Task: estimate the r2SCAN+D4 result for NbGaSi (I41/amd).
Answer: formation energy from the elements -0.51 eV/atom

Q: What does r2SCAN+U give for copper gold oxide (CuAu₂O₄) (I4₁/a, no. 88)?
A: The formation energy from the elements is -0.34 eV/atom.

Task: estimate the DFT (r2SCAN) result for tantalum vanadium nitride (Ta₃V₅N₁₀) (Cmcm, no. 63).
Answer: formation energy from the elements -1.22 eV/atom

Task: estimate the DFT (r2SCAN) result for SiS₂ (P4/nmm, no. 129).
Answer: formation energy from the elements -0.74 eV/atom
In the lab, SiS2 (Ibam) shows a formation enthalpy of -250.6 kJ/mol (298 K).

Task: estimate the hybrid DFT (HSE06) result for magnesium tin nitride (MgSnN₂) (P4̄m2, no. 115).
Answer: formation energy from the elements -0.33 eV/atom

Task: estimate the DFT (r2SCAN) result for PtCu₃Be₄ intermetallic (I4/mmm, no. 139).
Answer: formation energy from the elements -0.28 eV/atom

Task: estimate the r2SCAN+U result for mercury vanadium oxide (HgV₂O₆) (Pbcn, no. 60).
Answer: formation energy from the elements -1.90 eV/atom

Task: estimate the DFT (r2SCAN) result for LaGa₆ intermetallic (P4/mmm, no. 123).
Answer: formation energy from the elements -0.41 eV/atom